First-principles data

trigonal Sc4 Te9 Y2 (P-3c1, No. 165) was studied in r2SCAN + spin-orbit coupling, where its hole-band spin splitting equals 0.00 meV, its linear spin-splitting coefficient for holes equals 0.00 eV Å, its CB spin splitting equals 0.00 meV and its spin-splitting coefficient α for conduction electrons equals 0.00 eV Å.
Sr2SnSe5 (P21212) was studied in r2SCAN + spin-orbit coupling, where its hole-band spin splitting equals 10 meV, its linear spin-splitting coefficient for holes equals 0.15 eV Å, its CB spin splitting equals 0.00 meV and its spin-splitting coefficient α for conduction electrons equals 0.10 eV Å.
Within r2SCAN + spin-orbit coupling, orthorhombic Br1 O4 Rb1 (Pnma, No. 62) is found to have a hole-band spin splitting of 0.00 meV, a linear spin-splitting coefficient for holes of 0.00 eV Å, a CB spin splitting of 0.00 meV and a spin-splitting coefficient α for conduction electrons of 0.00 eV Å.
trigonal Li2 Pb1 Sb2 Sr1 (P-3m1, No. 164) was studied in r2SCAN + spin-orbit coupling, where its hole-band spin splitting equals 0.00 meV, its linear spin-splitting coefficient for holes equals 0.00 eV Å, its CB spin splitting equals 0.00 meV and its spin-splitting coefficient α for conduction electrons equals 0.00 eV Å.
rhombohedral Li1 N1 O3 (R-3c, No. 167) was studied in r2SCAN + spin-orbit coupling, where its hole-band spin splitting equals 0.00 meV, its linear spin-splitting coefficient for holes equals 0.00 eV Å, its CB spin splitting equals 0.00 meV and its spin-splitting coefficient α for conduction electrons equals 0.00 eV Å.
Within r2SCAN + spin-orbit coupling, tetragonal Cd1 Te1 (P42/mnm, No. 136) is found to have a hole-band spin splitting of 0.00 meV, a linear spin-splitting coefficient for holes of 0.00 eV Å, a CB spin splitting of 0.00 meV and a spin-splitting coefficient α for conduction electrons of 0.00 eV Å.
orthorhombic F4 H2 O2 Zn3 (Pnnm, No. 58) was studied in r2SCAN + spin-orbit coupling, where its hole-band spin splitting equals 0.00 meV, its linear spin-splitting coefficient for holes equals 0.00 eV Å, its CB spin splitting equals 0.00 meV and its spin-splitting coefficient α for conduction electrons equals 0.00 eV Å.
triclinic C4H16N10O6S (P-1, No. 2) was studied in r2SCAN + spin-orbit coupling, where its hole-band spin splitting equals 0.00 meV, its linear spin-splitting coefficient for holes equals 0.00 eV Å, its CB spin splitting equals 0.00 meV and its spin-splitting coefficient α for conduction electrons equals 0.00 eV Å.
NaAcFeH6 (P3m1) was studied in r2SCAN + spin-orbit coupling, where its hole-band spin splitting equals 8 meV and its CB spin splitting equals 59 meV.
monoclinic F2 Hg1 O3 W1 (P21/m, No. 11) was studied in r2SCAN + spin-orbit coupling, where its hole-band spin splitting equals 0.00 meV, its linear spin-splitting coefficient for holes equals 0.00 eV Å, its CB spin splitting equals 0.00 meV and its spin-splitting coefficient α for conduction electrons equals 0.00 eV Å.
Within r2SCAN + spin-orbit coupling, cubic Cd1 I8 Na6 (Fm-3m, No. 225) is found to have a hole-band spin splitting of 0.00 meV, a linear spin-splitting coefficient for holes of 0.00 eV Å, a CB spin splitting of 0.00 meV and a spin-splitting coefficient α for conduction electrons of 0.00 eV Å.
Within r2SCAN + spin-orbit coupling, orthorhombic Br3 Na1 (Pnma, No. 62) is found to have a hole-band spin splitting of 0.00 meV, a linear spin-splitting coefficient for holes of 0.00 eV Å, a CB spin splitting of 0.00 meV and a spin-splitting coefficient α for conduction electrons of 0.00 eV Å.
triclinic C21H13CdNO4 (P-1, No. 2) was studied in r2SCAN + spin-orbit coupling, where its hole-band spin splitting equals 0.00 meV, its linear spin-splitting coefficient for holes equals 0.00 eV Å, its CB spin splitting equals 0.00 meV and its spin-splitting coefficient α for conduction electrons equals 0.00 eV Å.
Within r2SCAN + spin-orbit coupling, K3Sn5Cl3F10 (Cmcm) is found to have a hole-band spin splitting of 0.00 meV, a linear spin-splitting coefficient for holes of 0.00 eV Å, a CB spin splitting of 0.00 meV and a spin-splitting coefficient α for conduction electrons of 0.00 eV Å.
Within r2SCAN + spin-orbit coupling, monoclinic Br3 Cl1 K2 Zn1 (P21/m, No. 11) is found to have a hole-band spin splitting of 0.00 meV, a linear spin-splitting coefficient for holes of 0.00 eV Å, a CB spin splitting of 0.00 meV and a spin-splitting coefficient α for conduction electrons of 0.00 eV Å.
monoclinic B2 Ga4 O9 (C2/m, No. 12) was studied in r2SCAN + spin-orbit coupling, where its hole-band spin splitting equals 0.00 meV, its linear spin-splitting coefficient for holes equals 0.00 eV Å, its CB spin splitting equals 0.00 meV and its spin-splitting coefficient α for conduction electrons equals 0.00 eV Å.